First-principles data

When the (010) facet of Ge1 O4 Si1 (space group Cmmm) (slab thickness = 6.1 Å) is calculated with HSE06@PBE, the IP is 9.3 eV.
When the (110) facet of O1 S1 Zn2 (space group P4/mmm) (slab thickness = 4.7 Å) is calculated with PBE, the IP is 5.7 eV.
We ran PBEsol on the (11-20) facet of As1 Ga3 P1 Sb1 (space group P3m1) (slab thickness = 6.1 Å) and found that its IP is 5.0 eV.
We ran PBEsol on the (11-20) surface of GeSi2 (space group P3m1) (3.9 Å film, hydrogen-capped) and found that its IP is 5.0 eV.